First-principles data

crystal  symmetry  case  method  remark  result
tetragonal Mg₂SiSe₄  No. 121  calculated at 600 K  r2SCAN+rVV10  -  lattice thermal conductivity 2.0 W/mK; lattice thermal conductivity κ_l in the absence of isotopic disorder 2.1 W/mK; polycrystalline lattice thermal conductivity (100 nm grain size) 1.6 W/mK; phonon thermal diffusivity 1.3 mm²/s; C_V 1.52 MJ/(m³ K); heat-capacity-weighted relative anharmonic linewidth (% of phonon frequency) 3.0
monoclinic Y₂WO₆  -  calculated at 600 K  DFT (r2SCAN)  -  lattice thermal conductivity 2.7 W/mK; lattice thermal conductivity κ_l in the absence of isotopic disorder 2.7 W/mK; polycrystalline lattice thermal conductivity (100 nm grain size) 2.2 W/mK; phonon thermal diffusivity 0.87 mm²/s; C_V 3.08 MJ/(m³ K); heat-capacity-weighted relative anharmonic linewidth (% of phonon frequency) 4.2
monoclinic Al(SeO₄)F  No. 15  calculated at 600 K  DFT (r2SCAN)  -  lattice thermal conductivity along the a axis 3.0 W/mK; b-direction phonon thermal conductivity k_ph 3.0 W/mK; κ_lat (c axis) 3.1 W/mK
monoclinic Al₄TiO₈  No. 12  calculated at 300 K  DFT (r2SCAN)  -  lattice thermal conductivity along the a axis 11 W/mK; b-direction phonon thermal conductivity k_ph 31 W/mK; κ_lat (c axis) 14 W/mK
orthorhombic AgCrSnSe₂S₂  No. 44  calculated at 600 K  DFT (r2SCAN)  -  lattice thermal conductivity along the a axis 1.2 W/mK; b-direction phonon thermal conductivity k_ph 1.4 W/mK; κ_lat (c axis) 1.2 W/mK
monoclinic Gd₂HfO₅  No. 15  calculated at 600 K  DFT (r2SCAN)  -  lattice thermal conductivity 1.3 W/mK; lattice thermal conductivity κ_l in the absence of isotopic disorder 1.3 W/mK; polycrystalline lattice thermal conductivity (100 nm grain size) 1.3 W/mK; phonon thermal diffusivity 0.50 mm²/s; C_V 2.70 MJ/(m³ K); heat-capacity-weighted relative anharmonic linewidth (% of phonon frequency) 7.9
trigonal YCuZnAs₂  No. 156  calculated at 300 K  DFT (r2SCAN)  -  lattice thermal conductivity 3.2 W/mK; lattice thermal conductivity κ_l in the absence of isotopic disorder 3.2 W/mK; polycrystalline lattice thermal conductivity (100 nm grain size) 2.3 W/mK; phonon thermal diffusivity 1.6 mm²/s; C_V 2.03 MJ/(m³ K); heat-capacity-weighted relative anharmonic linewidth (% of phonon frequency) 3.7
tetragonal BiGaAlSe₄  No. 126  calculated at 300 K  r2SCAN+rVV10  -  lattice thermal conductivity along the a axis 2.4 W/mK; b-direction phonon thermal conductivity k_ph 2.4 W/mK; κ_lat (c axis) 4.6 W/mK
tetragonal FeIn(AsO₄)₂  No. 119  calculated at 300 K  r2SCAN+U  -  lattice thermal conductivity 3.4 W/mK; lattice thermal conductivity κ_l in the absence of isotopic disorder 3.4 W/mK; polycrystalline lattice thermal conductivity (100 nm grain size) 2.9 W/mK; phonon thermal diffusivity 1.3 mm²/s; C_V 2.67 MJ/(m³ K); heat-capacity-weighted relative anharmonic linewidth (% of phonon frequency) 3.6
tetragonal SrRhGe₃  No. 107  calculated at 600 K  DFT (r2SCAN)  metallic, and in good metals electrons carry most of the heat; by r2SCAN, their part is 26 W/(m K) at 300 K; the lattice part leaves out scattering by electrons, so may be too high  lattice thermal conductivity 1.8 W/mK; lattice thermal conductivity κ_l in the absence of isotopic disorder 1.8 W/mK; polycrystalline lattice thermal conductivity (100 nm grain size) 1.5 W/mK; phonon thermal diffusivity 0.86 mm²/s; C_V 2.04 MJ/(m³ K); heat-capacity-weighted relative anharmonic linewidth (% of phonon frequency) 3.5
hexagonal La₃AlVS₇  No. 173  calculated at 600 K  DFT (r2SCAN)  -  lattice thermal conductivity 1.2 W/mK; lattice thermal conductivity κ_l in the absence of isotopic disorder 1.2 W/mK; polycrystalline lattice thermal conductivity (100 nm grain size) 0.99 W/mK; phonon thermal diffusivity 0.69 mm²/s; C_V 1.76 MJ/(m³ K); heat-capacity-weighted relative anharmonic linewidth (% of phonon frequency) 3.1
ZnBeTe2  Cm  at 300 K  r2SCAN+rVV10  -  lattice thermal conductivity 16 W/mK; lattice thermal conductivity κ_l in the absence of isotopic disorder 17 W/mK; polycrystalline lattice thermal conductivity (100 nm grain size) 6.7 W/mK; phonon thermal diffusivity 11 mm²/s; C_V 1.49 MJ/(m³ K); heat-capacity-weighted relative anharmonic linewidth (% of phonon frequency) 0.58
monoclinic NiGa₂S₄  No. 5  calculated at 300 K  DFT (r2SCAN)  -  lattice thermal conductivity 3.9 W/mK; lattice thermal conductivity κ_l in the absence of isotopic disorder 4.0 W/mK; polycrystalline lattice thermal conductivity (100 nm grain size) 2.6 W/mK; phonon thermal diffusivity 2.2 mm²/s; C_V 1.80 MJ/(m³ K); heat-capacity-weighted relative anharmonic linewidth (% of phonon frequency) 1.4
B3AsO6  C2  at 300 K  DFT (r2SCAN)  -  lattice thermal conductivity 3.6 W/mK; lattice thermal conductivity κ_l in the absence of isotopic disorder 3.7 W/mK; polycrystalline lattice thermal conductivity (100 nm grain size) 3.0 W/mK; phonon thermal diffusivity 1.7 mm²/s; C_V 2.13 MJ/(m³ K); heat-capacity-weighted relative anharmonic linewidth (% of phonon frequency) 6.7
Ba2Cd(BO3)2  C2/m  at 600 K  DFT (r2SCAN)  -  lattice thermal conductivity along the a axis 1.4 W/mK; b-direction phonon thermal conductivity k_ph 1.5 W/mK; κ_lat (c axis) 1.1 W/mK
orthorhombic SrYAgTe₂S  No. 63  calculated at 300 K  r2SCAN+rVV10  -  lattice thermal conductivity 1.7 W/mK; lattice thermal conductivity κ_l in the absence of isotopic disorder 1.7 W/mK; polycrystalline lattice thermal conductivity (100 nm grain size) 1.3 W/mK; phonon thermal diffusivity 1.2 mm²/s; C_V 1.46 MJ/(m³ K); heat-capacity-weighted relative anharmonic linewidth (% of phonon frequency) 2.7